MnFe2Ge3 [Cmmm], dilute P solute by DFT-r2SCAN -> P solution enthalpy -0.10 eV, enthalpy of dissolution per P atom at saturation 1.24 eV, change in crystal volume on incorporating a single phosphorus impurity -1.7 Å³, excess of the dissolution enthalpy at saturation over its element-referenced value 1.35 eV
cubic Ru4Co25 [I-43m], P at infinite dilution by DFT-r2SCAN -> P solution enthalpy -0.60 eV, enthalpy of dissolution per P atom at saturation 0.88 eV, change in crystal volume on incorporating a single phosphorus impurity -1.1 Å³
C40 NbSi2, P at infinite dilution by DFT-r2SCAN -> P solution enthalpy -0.45 eV, enthalpy of dissolution per P atom at saturation 0.46 eV, change in crystal volume on incorporating a single phosphorus impurity -1.3 Å³, excess of the dissolution enthalpy at saturation over its element-referenced value 0.91 eV